Crystal	Space group	Case	Functional	Result
TiIrCu2	P4/nmm	-	MACE-MPA-0 (machine-learned potential)	lowest zone-center optical phonon frequency (negative if imaginary) 63.41 1/cm
B4P3Sb	Amm2, orthorhombic	-	PET-MAD-S 1.6+D3(BJ) (machine-learned potential)	lowest zone-center optical phonon frequency (negative if imaginary) 133.5 1/cm; lattice thermal conductivity at 300 K, averaged over x, y and z 171.3 W/(m K); orientation-averaged phonon thermal conductivity at 300 K for isotopically pure material 194.6 W/(m K)
LiPd2Ni9	P-3m1, trigonal	fixed LiPd2Cu9 cell	PET-OMat-S (machine-learned potential)	lowest zone-center optical phonon frequency (negative if imaginary) 87.87 1/cm
GaAlSSe2	Cc, monoclinic	-	HSE06	lowest zone-center optical phonon frequency (negative if imaginary) 67.41 1/cm
Li2SnO3	Cmc2_1, orthorhombic	-	PET-MAD-S 1.6 (machine-learned potential)	lowest zone-center optical phonon frequency (negative if imaginary) 105.8 1/cm; lattice thermal conductivity at 300 K, averaged over x, y and z 7.022 W/(m K); orientation-averaged phonon thermal conductivity at 300 K for isotopically pure material 7.152 W/(m K)
HfTiInAl	P4mm	-	HSE06	lowest zone-center optical phonon frequency (negative if imaginary) 94.39 1/cm
Heusler NbRu2Al	-	[111] axis strained uniaxially by +0.5%	SevenNet-0 (machine-learned potential)	lowest zone-center optical phonon frequency (negative if imaginary) 25.27 1/cm
RhAlCu6	P4/mmm, tetragonal	-	PBEsol	lowest zone-center optical phonon frequency (negative if imaginary) 130.1 1/cm; ab-plane electron-phonon resistivity at 300 K 6.138 μΩ·cm; phonon contribution to the c-axis resistivity at 300 K 7.216 μΩ·cm; EPC constant λ 0.128; mean free path of electrons at 300 K 23.08 nm
MgS2	Pa-3, cubic	(001) biaxial strain, ε = +1%	PBEsol	lowest zone-center optical phonon frequency (negative if imaginary) 112.8 1/cm; lattice thermal conductivity at 300 K, averaged over x, y and z 9.232 W/(m K); orientation-averaged phonon thermal conductivity at 300 K for isotopically pure material 9.410 W/(m K)
LuAl2Si2	P-3m1, trigonal	(0001) biaxial strain, ε = -0.8%	r2SCAN	lowest zone-center optical phonon frequency (negative if imaginary) 155.0 1/cm
La2MgZnN	P4/mmm, tetragonal	-	SevenNet-l3i5 (machine-learned potential)	lowest zone-center optical phonon frequency (negative if imaginary) 19.78 1/cm
ordered KMg0.5Cd0.5P	P-4m2, tetragonal	-	PBEsol	lowest zone-center optical phonon frequency (negative if imaginary) 97.27 1/cm
Hf2ZnN	R-3m	-	PET-OMat-S (machine-learned potential)	lowest zone-center optical phonon frequency (negative if imaginary) 105.9 1/cm
Hf4AgCu	P4/mmm, tetragonal	-	HSE06	lowest zone-center optical phonon frequency (negative if imaginary) 55.55 1/cm
ZrNbCN	P4/mmm, tetragonal	-	LDA	lowest zone-center optical phonon frequency (negative if imaginary) 204.4 1/cm
Mo3S4SeTe	Cm, monoclinic	-	rVV10	lowest zone-center optical phonon frequency (negative if imaginary) 91.70 1/cm